DFT results

crystal, method, remark, interfacial work of separation [J/m2]
rock-salt PaN(111)/4H SiC(0001)A interface, r²SCAN+rVV10, this method failed a lab check: work of separation, 4.30